First-principles data

Q: What does r2SCAN give for Sc3MgC4 (No. 71)?
A: The heat of formation is -0.46 eV atom⁻¹.

Q: What does the study of doping limits (r2SCAN+rVV10, against HSE06's band edges) give for chalcostibite CuSbS2?
A: The n-type doping limit (E_CBM − EF) is 0.628 eV and the p-type Fermi-level pinning energy above the valence-band maximum is -0.26 eV.